{"formula": "Au2(O2)F6", "sg": "C2", "xc": "r²SCAN+rVV10", "E_form [eV per atom]": -0.92}
{"formula": "MgZn2O2(CO3)", "sg": "Cm", "case": "no spin", "xc": "r²SCAN+rVV10", "E_form [eV per atom]": -1.86}
{"formula": "calcium carbide", "sg": "P2/m", "xc": "r²SCAN", "mass density [g/cm^3]": 2.12, "decomposition energy (negative if stable) [meV per atom]": 189, "E_coh [eV per atom]": 5.81, "observed": "CaC2 (triclinic): density = 2.2 g/cm³ (pycnometric)"}
{"formula": "FeCo2Ga2Ge", "sg": "Cmmm", "xc": "revTPSS", "mass density [g/cm^3]": 7.72, "DOS at the Fermi level [per eV per atom]": 0.36}
{"formula": "Ga2GeTe4", "sg": "P21/m", "xc": "r²SCAN+rVV10", "calculated E_gap [eV]": 0.00}
{"formula": "Cs2TlMnBr3Cl3", "sg": "I4/mmm", "xc": "r²SCAN+rVV10", "calculated E_gap [eV]": 0.08}
{"formula": "V3Se4", "sg": "P63/m", "case": "double counting: fixed, bands: r2scan, kelvin: 600", "xc": "r²SCAN+DMFT at 600 K with a fixed double counting", "proportion of states on the magnetic ions at the poorer edge of the DMFT band gap, defined as 0 if the gap is absent or set by a broad band [%]": 0.00}
{"formula": "InNb3O6", "sg": "Cmcm", "xc": "r²SCAN", "E_form [eV per atom]": -2.31}
{"formula": "VWFe6 (0001)", "sg": "P-6m2", "xc": "r²SCAN", "specific surface energy [J/m^2]": 2.37}
{"formula": "KBa4Bi3O", "sg": "I4/mcm", "xc": "r²SCAN+rVV10", "E_form [eV per atom]": -1.49}
{"formula": "ZnMn2TeO6", "sg": "R3", "xc": "r²SCAN+U+rVV10", "magnetic moment [μB per atom]": 0.00}
{"formula": "Ga2TaTe5", "sg": "P-1", "xc": "r²SCAN+rVV10", "V/N [Å^3/atom]": 31.0}
{"formula": "TaV2In", "sg": "Pm-3m", "xc": "r²SCAN", "magnetic moment [μB per atom]": 0.00}
{"formula": "Ba2CaMnSe4", "sg": "Pnma", "xc": "r²SCAN", "calculated smallest valence-to-conduction band separation at the same k-point [eV]": 1.93}
{"formula": "NaCa6Mn7Te14", "sg": "P-3", "case": "double counting: fixed, bands: r2scan, kelvin: 600", "xc": "r²SCAN+DMFT at 600 K with a fixed double counting", "proportion of states on the magnetic ions at the poorer edge of the DMFT band gap, defined as 0 if the gap is absent or set by a broad band [%]": 0.00, "mean long-time local moment on manganese in dynamical mean-field theory [μ_B]": 4.51}
{"formula": "Ba3MgMn6Cu2As6Te2", "sg": "Imm2", "xc": "HSEsol", "calculated smallest valence-to-conduction band separation at the same k-point [eV]": 0.48, "calculated band gap with SOC [eV]": 0.48, "mass density [g/cm^3]": 5.68, "decomposition energy (negative if stable) [meV per atom]": 19}
{"formula": "BaCaGe", "sg": "Pnma", "xc": "r²SCAN", "V/N [Å^3/atom]": 33.3}
{"formula": "Fe9Si (111)", "sg": "P4/mmm", "xc": "r²SCAN", "specific surface energy [J/m^2]": 2.36}
{"formula": "Ti3Fe2Rh3Sn3", "sg": "P3m1", "xc": "PBEsol", "magnetic moment [μB per atom]": 0.00}
{"formula": "BaSnRuO5", "sg": "R3m", "xc": "HSE06", "calculated E_gap [eV]": 1.24}
{"formula": "TiCr3Al2", "sg": "P-3m1", "xc": "r²SCAN", "mass density [g/cm^3]": 4.87, "decomposition energy (negative if stable) [meV per atom]": 77, "E_coh [eV per atom]": 3.89, "DOS at the Fermi level [per eV per atom]": 0.71}
{"formula": "Ag3PdGaO4", "sg": "P21/m", "xc": "r²SCAN", "E_form [eV per atom]": -0.79}
{"formula": "Co2Zr2TaN5", "sg": "P-1", "xc": "r²SCAN", "E_form [eV per atom]": -1.05}
{"formula": "FeNiSbAs", "sg": "Pmn21", "xc": "r²SCAN", "mass density [g/cm^3]": 8.12, "decomposition energy (negative if stable) [meV per atom]": 82, "E_coh [eV per atom]": 3.79, "DOS at the Fermi level [per eV per atom]": 0.32}
{"formula": "vanadium nitride", "sg": "R-3m", "xc": "PBEsol", "magnetic moment [μB per atom]": 0.00}
{"formula": "Zr2TiN4", "sg": "Pnma", "xc": "r²SCAN", "E_form [eV per atom]": -1.65}
{"formula": "BaCa2MnPHF4", "sg": "R-3m", "xc": "r²SCAN", "mass density [g/cm^3]": 3.74, "decomposition energy (negative if stable) [meV per atom]": 93, "E_coh [eV per atom]": 4.68}
{"formula": "HgBe3O4", "sg": "Pca21", "xc": "r²SCAN+rVV10", "magnetic moment [μB per atom]": 0.00}
{"formula": "MoB2O6", "sg": "P1", "xc": "r²SCAN", "incompressibility [GPa]": 40}
{"formula": "Hf3O", "sg": "R-3c", "xc": "r²SCAN", "E_form [eV per atom]": -1.46}
{"formula": "I-copper tungsten sulfide", "xc": "r²SCAN+D4", "G [GPa]": 20, "elastic modulus (E) [GPa]": 50}
{"formula": "Nb2Mn2Al", "sg": "C2/m", "xc": "PBEsol", "remark": "the magnetic order is undecided", "maximum on-site magnetic moment [μ_B]": 1.13, "spontaneous magnetization [T]": 0.00, "magnitude of the spin polarisation P at the Fermi energy [%]": 0.00, "ferromagnetic stabilization energy relative to the lowest competing magnetic order [meV per magnetic atom]": -4}